{"compound": "Pd3Al", "space_group": "P4/mbm", "method": "DFT-r2SCAN", "C11 [GPa]": 274, "C12 [GPa]": 104, "C13 [GPa]": 141, "C33 [GPa]": 249, "C44 [GPa]": 76.8, "C66 [GPa]": 37.6}
{"compound": "ZnAg₁₁Ca", "space_group": "C2/m, no. 12", "method": "DFT-r2SCAN", "volume [A^3/atom]": 18.6}
{"compound": "AgCoSe₂O₆", "space_group": "Pna2₁, no. 33", "method": "r2SCAN+U shifted to the HSE06 gap", "direct absorption edge (α = 1 μm⁻¹) [eV]": 3.22, "calculated absorption onset relative to the band gap [eV]": 0.35, "direct absorption edge (α = 10 μm⁻¹) [eV]": 3.88, "α at 589 nm (direct transitions only) [per μm]": 0.00, "theoretical maximum power conversion efficiency of a 0.5 μm thick solar cell from direct absorption [%]": 2.5}
{"compound": "MoCuTeO₆", "space_group": "P2₁2₁2, no. 18", "method": "r2SCAN+rVV10", "magnetic moment [μ_B/atom]": 0.11}
{"compound": "Sn₂RuLa₂", "space_group": "C2/m, no. 12", "method": "DFT-r2SCAN", "ρ × λ (worst axis) [×10⁻¹⁶ Ω m²]": 57.4, "degree of transport spin polarisation [%]": 14}
{"compound": "ZrU₃Sb₅", "space_group": "P6₃/mcm, no. 193", "method": "r2SCAN+rVV10", "magnitude of the U spin magnetic moment with spin-orbit coupling [Bohr magnetons]": 2.38}
{"compound": "GaAu₃Sr₂Ge₄", "space_group": "P4̄m2, no. 115", "method": "DFT-r2SCAN", "average Bader charge of Sr [e]": 1.44, "average Bader charge of Au [e]": -0.94, "average Bader charge of Ga [e]": 0.17, "average Bader charge of Ge [e]": -0.06}
{"compound": "SnTiGeO₆", "space_group": "P3̄1c, no. 163", "method": "DFT-r2SCAN", "Ge–O nearest-neighbor distance [angstrom]": 1.89, "Ti–O nearest-neighbor distance [angstrom]": 1.95, "Sn–O nearest-neighbor distance [angstrom]": 2.09}
{"compound": "SrCa2PbBr8", "space_group": "P2/m", "method": "r2SCAN shifted to the HSE06 gap+SOC", "long-wavelength refractive index": 1.88, "optical permittivity ε_opt": 3.55, "real part of the complex refractive index at 589 nm": 1.95, "optical anisotropy Δn in the long-wavelength limit": 0.026, "Δn(589 nm)": 0.027, "V-number": 19}
{"compound": "C₁₄H₁₆F₃NO₂", "space_group": "P1̄, no. 2", "method": "r2SCAN+rVV10", "me* [m_0]": 8.80}
{"compound": "Ga₂Co₃Mn₃", "space_group": "Pmmm, no. 47", "method": "DFT-r2SCAN", "Mn–Co nearest-neighbor distance [angstrom]": 2.52, "Co–Ga nearest-neighbor distance [angstrom]": 2.55}
{"compound": "C₇H₅Cl₂NO", "space_group": "Cc, no. 9", "method": "DFT-HSE06", "calculated band gap Eg [eV]": 4.63}
{"compound": "PbCuGd", "space_group": "P6₃/mmc, no. 194", "method": "DFT-r2SCAN", "magnetic moment [μ_B/atom]": 0.00}
{"compound": "Pd₄La₂GeP₃", "space_group": "P4mm, no. 99", "method": "DFT-r2SCAN", "electric field gradient Vzz at Ge [×10²¹ V/m²]": 7.05, "Ge quadrupolar asymmetry parameter ηQ": 0.00, "size of the Ge NMR quadrupolar coupling CQ [MHz]": 33.4, "max. NQR freq. (Ge) [MHz]": 5.57}
{"compound": "ErDySe₂Br₂", "space_group": "Pmm2, no. 25", "method": "r2SCAN+rVV10", "electron effective mass parallel to the layers [m_0]": 0.91, "me* (DOS) [m_0]": 1.3, "electron effective density of states (Nc) at 300 K [cm^-3]": 3.9e+19, "splitting between the lowest and second-lowest conduction bands [eV]": 0.06, "effective hole mass [m_0]": 0.77, "in-plane hole effective mass [m_0]": 0.51}
{"compound": "ZrTa2Ga4", "space_group": "I4/mmm", "method": "DFT-r2SCAN", "number of 4p electrons per gallium atom in filled states": 2.2, "Ga 4p-band center vs. EF (occupied states) [eV]": -3.72}